Al<sub>4</sub>N<sub>2</sub>PSb [P-4m2] | r2SCAN | density 3.720 g/cm³ | mean distance to the nearest neighbour 2.080 Å | lattice constant a 3.479 Å | lattice constant c 10.65 Å | mean distance from the Al site to its first shell of neighbours 2.068 Å
CrB-type GaSc | LDA | density of states within about 0.2 eV of the Fermi level 0.868 states/eV per atom | mean Fermi velocity 3.084 10⁵ m/s
HfNiRhSn [F-43m] | HISS (remark: without LO-TO splitting) | top optical phonon 173 cm⁻¹
Mg<sub>3</sub>SSe<sub>2</sub>Te<sub>3</sub>Zn<sub>3</sub> [Pm] | r²SCAN+D4 | mean electron mass 0.18 electron masses
MoNb<sub>7</sub> [P4/mmm] | optB88-vdW | density of states within about 0.2 eV of the Fermi level 1.346 states/eV per atom
ordered Mg<sub>0.5</sub>Zn<sub>0.5</sub>O [R3m], -1% (0001) biaxial strain | LDA | mean electron mass 0.26 electron masses
NaSrSCl [R3m] | PET-OMat-S (machine-learned potential) | lowest optical phonon at the zone centre (negative if imaginary) 97.76 cm⁻¹ | mean lattice thermal conductivity at 300 K 1.988 W/(m K) | lattice thermal conductivity across the c axis at 300 K 2.517 W/(m K) | lattice thermal conductivity along the c axis at 300 K 0.931 W/(m K) | mean lattice thermal conductivity at 300 K with a single isotope of each element 1.996 W/(m K)
ordered Ge<sub>0.625</sub>Si<sub>0.375</sub> [R3m], -1.2% [11-20] uniaxial strain | Tersoff (force field) | volume 21.5 Å³ per atom
BaZnO2 [R-3m], at 1 GPa | PBEsol (remark: without LO-TO splitting) | top optical phonon 754 cm⁻¹
BaCdGa<sub>3</sub> [F222] | LDA | volume 22.2 Å³ per atom
Al<sub>4</sub>AsNP<sub>2</sub> [R3m], at 6 gigapascals | CHGNet 0.3.0 (machine-learned potential) (remark: doubtful: it relaxed to a cell whose proportions differ from the given one's by over 8%) | volume 17.2 Å³ per atom
Ba<sub>2</sub>AlTaO<sub>6</sub> (barium aluminum tantalate) [Fm-3m] | r2SCAN | mean electron mass 0.93 electron masses